AuPb2 (space group I4/mcm) (r2SCAN structure) was studied in r²SCAN + spin-orbit coupling + Boltzmann transport with a constant mean free path (remark: the same calculation in r2SCAN missed its lab check), where its ordinary weak-field Hall coefficient at 295 K (negative if electron-like) (field along a) equals -1.13 ×10⁻¹⁰ m³/C, its ordinary weak-field Hall coefficient at 295 K (negative if electron-like) (field along c) equals 2.68 ×10⁻¹⁰ m³/C and its ordinary weak-field Hall coefficient at 295 K (negative if electron-like) (averaged over directions) equals 0.144 ×10⁻¹⁰ m³/C.

The In-Zn pair (InSi–ZnSi) in diamond cubic silicon (space group Fd-3m, #227) (Q = 0, S = 1/2, point group ~Cs) was studied in PBEsol on HSE06 geometries (remark: the cell is far too small for this state), where its net spin on all the In atoms equals 0.02 electrons, its net spin on all the Si atoms equals 0.92 electrons and its net spin on all the Zn atoms equals 0.06 electrons.

The N-Cu pair (N(O)–Cu(i)) in α-quartz silica (space group P3_221, #154) (charge +2, C1 symmetry, local vibrational mode: the only one, in a phonon gap) was studied in r²SCAN (remark: its lab check passed, but had no case like this), where its isotope shift of the harmonic wavenumber (¹⁵N in place of ¹⁴N at the defect's N) equals -20.4 cm-1.

the metal-to-metal interface of bcc Mo(110) with an interfacial C dose of 12.5 × 10¹⁴ at/cm² (bottom-up layer sequence, 0° between close-packed rows) was studied in r²SCAN (remark: an idealized interface; a lower structure may exist), where its mean Bader charge of the interlayer's C atoms equals -1.48 e and its shortest C-Mo distance equals 2.02 Å.

B at the coincidence interface of Rh(111) with two sheets of graphene (most stable site, one solute atom per 0.81 nm², matched at 13:16 surface cells, rotated by 13.9°, graphene strained by -1.6% and -1.6%) was studied in r²SCAN+rVV10 (remark: an idealized interface, with no sites tried inside the graphene), where its shortest B-Rh distance from the solute equals 2.03 Å, its Bader charge of the B solute equals 0.30 e and its Voronoi volume of the B solute equals 8.8 Å³.

Within HSE, Mg incorporated on the Mo sublattice (MgMo) in 3R-molybdenum disulfide (remark: a charge may not be stable) is found to have a lowest stable charge of -3 e.

Within PBEsol with a finer k-mesh on r²SCAN+rVV10 geometries, a shorted capacitor of tetragonal (P4mm) KNbO3 (001) between Ag(001) electrodes (17 cation planes thick, ending in KO, fcc Ag strained to fit the film, abrupt single-domain model) (remark: the same calculation in r2SCAN+rVV10 missed its lab check; sensitive to the k-mesh; carriers spilled into the film in r2SCAN+rVV10, so barriers and fields reflect a pinned band edge, not the interface; includes any change in the interface's bonding) is found to have a change in the electron barrier on polarization switching (pointing away from the electrode minus toward it) of 0.71 eV.

Within a collision-limit estimate on r²SCAN-D4//PBE0-D3(BJ), the gas-phase reaction GeH3(SiH3) → GeH2(SiH3) + H (remark: not checked against measurements) is found to have a log10 of an upper bound on the high-pressure rate constant in s⁻¹ (200 °C) of -19.3, a log10 of an upper bound on the high-pressure rate constant in s⁻¹ (300 °C) of -12.9 and a log10 of an upper bound on the high-pressure rate constant in s⁻¹ (400 °C) of -8.4.

Within optB86b-vdW on r²SCAN geometries, W interstitial migration in orthorhombic nickel monosilicide (NiSi) (space group Pnma, #62) (c > a > b) (remark: not checked against measurements) is found to have a migration barrier (along [010]) of 3.04 eV, a migration barrier (within the (001) plane) of 3.05 eV, a upper bound on the migration barrier (in all three dimensions) of 3.32 eV, a solution energy at the highest saddle (against bulk W) of 5.57 eV, an energy of the true interstitial above the lowest form, where it takes a host atom's site of 2.36 eV and a migration barrier as a true interstitial, never resting on a host atom's site of 0.97 eV.

orthorhombic Ni-Al compound Ni5Al3 (space group Cmmm, #65) was studied in rev-vdW-DF2, where its shortest Al-Al distance equals 2.804 Å, its shortest Al-Ni distance equals 2.386 Å and its shortest Ni-Ni distance equals 2.493 Å.

Within ωB97M-V//r²SCAN+rVV10, SiH3(NEt2) adsorbed on hydroxylated monoclinic HfO2(-111), with 2.3 terminal OH and 2.3 bridging OH per nm² (molecular adsorbate, areal density 0.76 nm⁻²) (remark: not checked against measurements) is found to have an adsorption energy (negative if bound) of -1.57 eV.

MoO2Cl2 adsorbed on a full inhibitor layer of acetic acid (bound by AcOH → C2H3O2* + H*; 3.2 per nm²) on pristine C54-TiSi2(001) (surface cell area 1.57 nm²) was studied in transition-state theory on rev-vdW-DF2//r²SCAN+rVV10 (remark: not checked against measurements; the slab has a lower form; with estimated vibrations), where its Arrhenius activation energy of molecular desorption (400 °C) equals 1.65 eV, its log10 of the rate constant of molecular desorption in s⁻¹ (250 °C) equals 3.3, its log10 of the rate constant of molecular desorption in s⁻¹ (400 °C) equals 6.9 and its log10 of the rate constant of molecular desorption in s⁻¹ (550 °C) equals 9.1.

Within r²SCAN+rVV10, the etch step *RuCl2 + *Cl → RuCl3(g) (the Ru is an adatom, and takes Cl from the terrace) on Ru(0001) bearing 6.0 terrace Cl per nm² (1.01 nm² supercell) (remark: not checked against measurements; the open-shell product is less sure; the product is barely a minimum) is found to have a desorption energy of the gaseous product of 4.32 eV.

gaseous InO2 (name: indium dioxide) was studied in ωB97M-V without VV10//ωB97X-D3(BJ) (remark: not checked against measurements), where its mean static electronic polarizability equals 6.33 Å³.

Within scalar-relativistic Hartree-Fock, a single gas-phase pair of neutral Ca and Nb atoms (most stable electronic state found, E = 0 for the dissociated atoms) (remark: not checked against measurements) is found to have an interaction energy (0.6 Å apart) of 850.7 eV, an interaction energy (0.7 Å apart) of 521.0 eV, an interaction energy (0.8 Å apart) of 324.1 eV, an interaction energy (0.9 Å apart) of 203.3 eV, an interaction energy (1 Å apart) of 132.4 eV and an interaction energy (1.1 Å apart) of 88.44 eV.

Within HSE, interstitial H in amorphous In-Ga-Zn oxide (In:Ga:Zn = 1:1:4) (mean over sites) (remark: a learned potential made the glass; not checked against measurements; some of its traps are shallow in r2SCAN, and may ionise in a larger cell) is found to have an energy as a hydroxyl beside two trapped electrons less that as a hydride (charge -1) of -0.45 eV.

the Cl⁻ + BCl(O2CH)⁺ ion-pair channel of gas-phase BCl2(O2CH) under electron impact was studied in PBE0-D3(BJ)//ωB97X-D3(BJ) (remark: not checked against measurements), where its thermochemical threshold energy at 0 K equals 8.39 eV.

vacancy-compensated Sr-doped Hf0.5Zr0.5O2 (monoclinic, P21/c) with 6.25% Sr on cation sites and 3.12% vacancies on O sites (Hf15Zr15Sr2O62 SQS supercell, one configuration, matched to the polar phase's (001) plane at 0% biaxial strain, own lowest-energy orientation) was studied in DFT-LDA (remark: not checked against measurements), where its shortest edge of the pseudocubic cell equals 5.002 Å, its middle edge of the pseudocubic cell equals 5.219 Å and its longest edge of the pseudocubic cell equals 5.242 Å.

Within r²SCAN + transition-state theory with r²SCAN vibrations, an Al monovacancy (VAl) in orthorhombic Hf-Al compound HfAl (space group Cmcm, #63) (remark: this method missed its lab check on diffusion in compounds) is found to have a log10 of the defect's own diffusion coefficient in cm²/s at 300 °C (along a) of -17.1.

a single gas-phase pair of neutral Tc and Ta atoms (lowest-energy state found, μ > 0 for Ta(δ+) polarity) was studied in scalar-relativistic r²SCAN, where its dipole moment (0.35 Å apart) equals -0.09 D, its dipole moment (0.4 Å apart) equals -0.65 D, its dipole moment (0.45 Å apart) equals -0.84 D, its dipole moment (0.5 Å apart) equals -0.64 D, its dipole moment (0.6 Å apart) equals 0.69 D and its dipole moment (0.7 Å apart) equals 0.12 D.

Within transition-state theory with Eckart tunneling on ωB97M-V//ωB97X-D3(BJ), the gas-phase protolysis NiCp2 + HI → NiCpI + CpH (remark: this method missed its lab check on rates) is found to have a log10 of the rate constant in cm³ molecule⁻¹ s⁻¹ (100 °C, high-pressure limit) of -23.2, a log10 of the rate constant in cm³ molecule⁻¹ s⁻¹ (200 °C, high-pressure limit) of -21.0, a log10 of the rate constant in cm³ molecule⁻¹ s⁻¹ (300 °C, high-pressure limit) of -19.5 and a log10 of the rate constant in cm³ molecule⁻¹ s⁻¹ (400 °C, high-pressure limit) of -18.4.

Within ωB97M-V/C-PCM//B3LYP-D4, Ge-Ge bond breaking in Ge(GeH3)(SiH3)(OH)-GeH3 (cluster model of SiGe, etchant: HF, solvent: water) (explicit solvation by 3 extra waters, 1 molar etchant, direct channel, not via an adduct) (remark: this method missed its lab check; the change with temperature is unreliable; ωB97M-V's barriers for Ge and SiGe are far above those from measured etch rates) is found to have a log10 of the Eyring rate per bond in s⁻¹ (80 °C, 1 mol/L of etchant) of -9.4.

Within r²SCAN+rVV10, TiO2:Gd (rutile, 2 Gd_Ti + 1 V_O in 8 f.u.) (most stable of the configurations tested, unstressed C2 structure, axes as in ideal rutile with a ≤ b) (remark: not checked against measurements; undoped rutile TiO2 comes out much too soft; includes local shifts around the defects) is found to have a mean polar displacement of Ti along a of 0.085 Å, a mean polar displacement of Ti along b of 0.085 Å, a mean polar displacement of Ti along c of 0.000 Å and an ionic polarization from formal charges of 9.9 μC/cm².

gaseous ZrCl2Br (name: bromodichlorozirconium) was studied in PBE0-D3(BJ)//ωB97X-D3(BJ) (remark: not checked against measurements; a ground state's spin is unsure), where its adiabatic electron affinity equals 1.34 eV and its anion vertical detachment energy equals 1.45 eV.

Interstitial Li in 3C-SiC (space group F-43m) (charge +1, no free-carrier scattering, 1e20 defects/cm³) was studied in r²SCAN + T-matrix and Boltzmann transport (remark: this method missed its lab check on dopants that give free carriers; the defect's scattering is probably a little low; may not be converged in the phonon mesh), where its reduction of the lattice thermal conductivity at 300 K equals 22 % and its added thermal resistivity at 300 K equals 0.55 m K/kW.

Within LAK on r²SCAN geometries, an O atom (bonded to 2 Ga and 1 Zn at 1.82 to 1.94 Å) in amorphous In-Ga-Zn oxide (In:Ga:Zn = 3:1:2) (defect-free, quenched sample 1) (remark: such values missed their lab check; a learned potential made the glass) is found to have a quadrupole coupling C_Q of ¹⁷O of 5.51 MHz.

Within LAK ΔSCF on r²SCAN geometries, an In atom (with a share of the trapped electrons; neighbours O at 2.07, 2.11 and 2.16 Å; nearest metal In at 2.80 Å; 1.76 Å from the defect) at an O vacancy (charge 0; the missing O was bonded to 4 In; nearest metals In at 1.8 Å, In at 2.0 Å, In at 2.6 Å, In at 3.0 Å and In at 3.7 Å) in a-In2O3 (remark: not checked against measurements; a learned potential made the glass; it may ionize in a larger cell) is found to have a core-level In 3d binding-energy shift (relative to its element's mean in the defect-free film) of -0.33 eV.

SiH2 on (010)-oriented ScSi with a mixed Sc/Si terminating layer (crystal axes chosen so that c < a < b) was studied in r²SCAN+rVV10//rev-vdW-DF2 (remark: the same calculation in rev-vdW-DF2 missed its lab check; the program warned about an electronic state), where its formation energy (against SiH4(g) and H2(g)) equals -0.77 eV.

Within rev-vdW-DF2//r²SCAN+rVV10, the reaction GeH4(g) → GeH3* + H* (dissociative adsorption; GeH3 goes to the Si atom and H to the As atom) at the two atoms of one dimer (bare Si and bare As) on clean Si(001)-2×1 (2.36 nm² cell) (remark: r2SCAN+rVV10 missed its lab check on barriers; a lower path may exist; other bonds change too; the product isn't quite the equation's) is found to have a reverse barrier of 0.53 eV.

an Na atom inserted into amorphous WN (atom relaxed after insertion at the largest voids, unweighted mean over sites) was studied in PBEsol on r²SCAN geometries (remark: not checked against measurements; a learned potential made the glass), where its solution energy (against bulk Na) equals -0.34 eV.

An O atom (bonded to 2 In and 2 Ga; 3.07 Å from the defect) at interstitial H (charge +1; as a hydroxyl; nearest metals In at 2.5 Å, In at 2.6 Å, In at 2.8 Å, Ga at 3.1 Å and In at 3.1 Å) in amorphous In-Ga-Zn oxide (In:Ga:Zn = 4:1:1) was studied in r²SCAN (remark: such values missed their lab check; a learned potential made the glass), where its quadrupole coupling C_Q of ¹⁷O equals 3.74 MHz and its field-gradient asymmetry η equals 0.62.

One Ne atom in AlN (amorphous) (lowest-energy interstitial site of one cell, centre 2.34 Å from the nearest pristine host atom, shortest contact with the host Ne···Al 2.41 Å) was studied in r²SCAN+rVV10 (remark: not checked against measurements; a learned potential made the glass), where its solution energy (from the free gas, negative if bound) equals 1.16 eV and its zero-point correction to the solution energy equals 0.05 eV.